Simulation summary

Q: What does r2SCAN meta-GGA give for ordered Mg0.25Zn0.75Te in Pm, no. 6?
A: The low-frequency dielectric constant is 10.

Task: estimate the DFT (PBEsol) result for yttrium orthoaluminate in Imma, no. 74.
Answer: low-frequency dielectric constant 24
As measured, YAlO3 (phase not stated) has a static permittivity of 16 (77 K, at 10 GHz).

Task: estimate the DFT (PBEsol) result for Cs2SN2 in R-3m, no. 166 (remark: doubtful).
Answer: low-frequency dielectric constant 14

Q: What does r2SCAN meta-GGA give for calcium hexafluorotitanate in Fm-3m, no. 225?
A: The low-frequency dielectric constant is 6.

Task: estimate the DFT (PBEsol) result for PNO in I212121 (+1.6% uniaxial strain along [100], other dimensions held).
Answer: low-frequency dielectric constant 6

Q: What does GAM give for Na3HCl2 in P-3m1?
A: The low-frequency dielectric constant is 12.

Q: What does r2SCAN meta-GGA give for FrKF2 in R-3m, no. 166 ((0001) in-plane biaxial strain of -2.4%)?
A: The low-frequency dielectric constant is 7.

Task: estimate the r2SCAN meta-GGA result for MgCd3TeS2Se in Pm, no. 6.
Answer: low-frequency dielectric constant 9

Task: estimate the r²SCAN+D4 result for K2InCl5 in C2, no. 5.
Answer: low-frequency dielectric constant 4

Task: estimate the r2SCAN meta-GGA result for In2C3N6 in R-3c.
Answer: low-frequency dielectric constant 9

Task: estimate the r2SCAN meta-GGA result for monoclinic scandium oxide (+1.5% strain applied along the [001] axis).
Answer: low-frequency dielectric constant 24
In the lab, unstrained Sc2O3 (phase not stated) shows a static permittivity of 14 (single crystal, 298 K, 50 Hz to 50 kHz).

Q: What does DFT (PBEsol) give for Cs2Li4Br5Cl in I-42m, no. 121 (+1.2% [100]/[001] shear strain)?
A: The low-frequency dielectric constant is 6.